DFT results

Pt2NiCu2Al5 (Cm) by DFT-PBEsol -> V/N 14.2 Å^3/atom
PbGe3Se2Te2 (Fmm2) by SCAN -> calculated minimum vertical band gap 0.504 eV
Ti2Se3Te (P-6m2), under uniaxial strain of +1.2% in the [0001] direction by HSE06+D3(BJ) -> calculated band gap Eg 0.00 eV
OsTeSe (P2/m) by DFT-PBEsol -> formation energy -0.10 eV atom⁻¹